DFT results

According to PBEsol, with the gap widened to HSE06's, α-AgAlO2 (carriers: electrons) has a high-frequency dielectric constant with the band gap corrected to the HSE06 value of 5.1 and a static relative permittivity ε_r with the bandgap opened to match HSE06 of 9.6.

According to PBEsol, with the gap widened to HSE06's, wurtzite BeTe [P63mc, no. 186] (carriers: holes) has a high-frequency dielectric constant with the band gap corrected to the HSE06 value of 6.8 and a static relative permittivity ε_r with the bandgap opened to match HSE06 of 7.9.

At the PBEsol, with the gap widened to HSE06's level, molybdenite (MoS2) [P63/mmc, no. 194] (carriers: electrons) shows a high-frequency dielectric constant with the band gap corrected to the HSE06 value of 10.8 and a static relative permittivity ε_r with the bandgap opened to match HSE06 of 10.9.

According to PBEsol, with the gap widened to HSE06's, Be2TeSe [I-42d, no. 122] (carriers: holes) has a high-frequency dielectric constant with the band gap corrected to the HSE06 value of 6.3 and a static relative permittivity ε_r with the bandgap opened to match HSE06 of 7.5.

At the PBEsol, with the gap widened to HSE06's level, BN [P63/mmc, no. 194] (carriers: holes) shows a high-frequency dielectric constant with the band gap corrected to the HSE06 value of 3.5 and a static relative permittivity ε_r with the bandgap opened to match HSE06 of 4.7.

At the PBEsol, with the gap widened to HSE06's level, BAs [P63mc] (carriers: holes) shows a high-frequency dielectric constant with the band gap corrected to the HSE06 value of 9.0 and a static relative permittivity ε_r with the bandgap opened to match HSE06 of 9.1.

According to PBEsol, with the gap widened to HSE06's, ZrIrSb [F-43m] (carriers: holes) has a high-frequency dielectric constant with the band gap corrected to the HSE06 value of 13.6 and a static relative permittivity ε_r with the bandgap opened to match HSE06 of 19.6.

According to PBEsol, with the gap widened to HSE06's, Bi2O2S [Pnnm, no. 58] (carriers: holes) has a high-frequency dielectric constant with the band gap corrected to the HSE06 value of 9.1 and a static relative permittivity ε_r with the bandgap opened to match HSE06 of 153.1.

At the PBEsol, with the gap widened to HSE06's level, Ag2CdSiTeS3 [Cm, no. 8] shows a high-frequency dielectric constant with the band gap corrected to the HSE06 value of 6.6 and a static relative permittivity ε_r with the bandgap opened to match HSE06 of 10.1.

At the PBEsol, with the gap widened to HSE06's level, Be5Te4S [I-4] (carriers: holes) shows a high-frequency dielectric constant with the band gap corrected to the HSE06 value of 6.5 and a static relative permittivity ε_r with the bandgap opened to match HSE06 of 7.9.

At the PBEsol, with the gap widened to HSE06's level, GeSi4O2S4 [I-4m2, no. 119] (carriers: both) shows a high-frequency dielectric constant with the band gap corrected to the HSE06 value of 4.1 and a static relative permittivity ε_r with the bandgap opened to match HSE06 of 5.8.

According to PBEsol, with the gap widened to HSE06's, HgBeSe2 [I-42d] (carriers: electrons) has a high-frequency dielectric constant with the band gap corrected to the HSE06 value of 7.5 and a static relative permittivity ε_r with the bandgap opened to match HSE06 of 14.1.

According to PBEsol, with the gap widened to HSE06's, GeSi7C8 [C2] has a high-frequency dielectric constant with the band gap corrected to the HSE06 value of 6.5 and a static relative permittivity ε_r with the bandgap opened to match HSE06 of 9.8.

According to PBEsol, with the gap widened to HSE06's, BiMgSbO6 [P42nm, no. 102] (carriers: electrons) has a high-frequency dielectric constant with the band gap corrected to the HSE06 value of 4.5 and a static relative permittivity ε_r with the bandgap opened to match HSE06 of 12.1.

According to PBEsol, with the gap widened to HSE06's, AlVO4 [Imma, no. 74] (carriers: holes) has a high-frequency dielectric constant with the band gap corrected to the HSE06 value of 4.8 and a static relative permittivity ε_r with the bandgap opened to match HSE06 of 28.3.

At the PBEsol, with the gap widened to HSE06's level, wurtzite MgTe [P63mc, no. 186] (carriers: holes) shows a high-frequency dielectric constant with the band gap corrected to the HSE06 value of 5.0 and a static relative permittivity ε_r with the bandgap opened to match HSE06 of 7.5.

At the PBEsol, with the gap widened to HSE06's level, WMoSe3S [P3m1] (carriers: holes) shows a high-frequency dielectric constant with the band gap corrected to the HSE06 value of 11.8 and a static relative permittivity ε_r with the bandgap opened to match HSE06 of 12.1.

According to PBEsol, with the gap widened to HSE06's, wurtzite AlP [P63mc, no. 186] (carriers: electrons) has a high-frequency dielectric constant with the band gap corrected to the HSE06 value of 7.5 and a static relative permittivity ε_r with the bandgap opened to match HSE06 of 9.8.

At the PBEsol, with the gap widened to HSE06's level, K2Ge2O3 [R-3m, no. 166] (carriers: both) shows a high-frequency dielectric constant with the band gap corrected to the HSE06 value of 4.2 and a static relative permittivity ε_r with the bandgap opened to match HSE06 of 10.9.

At the PBEsol, with the gap widened to HSE06's level, TlInF6 [Pmn21, no. 31] (carriers: electrons) shows a high-frequency dielectric constant with the band gap corrected to the HSE06 value of 3.0 and a static relative permittivity ε_r with the bandgap opened to match HSE06 of 12.6.

At the PBEsol, with the gap widened to HSE06's level, ZrAuGa [F-43m] (carriers: holes) shows a high-frequency dielectric constant with the band gap corrected to the HSE06 value of 19.8 and a static relative permittivity ε_r with the bandgap opened to match HSE06 of 22.1.

At the PBEsol, with the gap widened to HSE06's level, Th2CO2 [P-3m1, no. 164] (carriers: both) shows a high-frequency dielectric constant with the band gap corrected to the HSE06 value of 7.6 and a static relative permittivity ε_r with the bandgap opened to match HSE06 of 54.2.

At the PBEsol, with the gap widened to HSE06's level, InAl3Sb4 [P-43m, no. 215] shows a high-frequency dielectric constant with the band gap corrected to the HSE06 value of 11.0 and a static relative permittivity ε_r with the bandgap opened to match HSE06 of 12.5.

At the PBEsol, with the gap widened to HSE06's level, LiHoS2 [P-421m] (remark: 4f levels left out) shows a high-frequency dielectric constant with the band gap corrected to the HSE06 value of 5.3 and a static relative permittivity ε_r with the bandgap opened to match HSE06 of 16.2.

According to PBEsol, with the gap widened to HSE06's, CsSb3O8 [P-3m1, no. 164] (carriers: electrons) has a high-frequency dielectric constant with the band gap corrected to the HSE06 value of 2.7 and a static relative permittivity ε_r with the bandgap opened to match HSE06 of 6.9.

At the PBEsol, with the gap widened to HSE06's level, beta-Mg3As2 [P-3m1, no. 164] (carriers: holes) shows a high-frequency dielectric constant with the band gap corrected to the HSE06 value of 9.6 and a static relative permittivity ε_r with the bandgap opened to match HSE06 of 22.7.

According to PBEsol, with the gap widened to HSE06's, chalcopyrite InGaP2 (carriers: holes) has a high-frequency dielectric constant with the band gap corrected to the HSE06 value of 9.1 and a static relative permittivity ε_r with the bandgap opened to match HSE06 of 11.6.

At the PBEsol, with the gap widened to HSE06's level, TiOS [P213, no. 198] (carriers: holes) shows a high-frequency dielectric constant with the band gap corrected to the HSE06 value of 9.6 and a static relative permittivity ε_r with the bandgap opened to match HSE06 of 21.0.

At the PBEsol, with the gap widened to HSE06's level, TmAgPo2 [P-3m1] (carriers: holes) (remark: 4f levels left out) shows a high-frequency dielectric constant with the band gap corrected to the HSE06 value of 14.5 and a static relative permittivity ε_r with the bandgap opened to match HSE06 of 31.6.

At the PBEsol, with the gap widened to HSE06's level, NaPrCd2S4 [P-3m1, no. 164] (carriers: electrons) (remark: 4f levels left out) shows a high-frequency dielectric constant with the band gap corrected to the HSE06 value of 5.1 and a static relative permittivity ε_r with the bandgap opened to match HSE06 of 13.8.

According to PBEsol, with the gap widened to HSE06's, B3 BeSe (carriers: holes) has a high-frequency dielectric constant with the band gap corrected to the HSE06 value of 5.5 and a static relative permittivity ε_r with the bandgap opened to match HSE06 of 7.2.

According to PBEsol, with the gap widened to HSE06's, 1T-HfSe2 [P-3m1, no. 164] (carriers: holes) has a high-frequency dielectric constant with the band gap corrected to the HSE06 value of 11.5 and a static relative permittivity ε_r with the bandgap opened to match HSE06 of 51.6.